With r2SCAN, we obtain for a complex of Cl substituting for Se and In substituting for Zn in sphalerite zinc selenide (in the q = 0 charge state) (remark: such values missed their lab check, which had only other elements) an initial-state Zn 2p core-level binding energy shift relative to the pristine crystal for an atom 2.4 Å from the defect center of 0.00 eV, an initial-state Zn 2p core-level binding-energy shift relative to the perfect crystal, averaged over 2 atoms 3.0 Å from the defect center of 0.12 eV, an initial-state Se 3d core-level binding energy shift relative to the pristine crystal for an atom 3.4 Å from the defect center of -0.13 eV, an initial-state Se 3d core-level binding-energy shift relative to the perfect crystal, averaged over 2 atoms 3.9 Å from the defect center of -0.16 eV, an initial-state Se 3d core-level binding-energy shift relative to the perfect crystal, averaged over 2 atoms 4.0 Å from the defect center of 0.14 eV and an initial-state Se 3d core-level binding energy shift relative to the pristine crystal for an atom 4.1 Å from the defect center of 0.02 eV.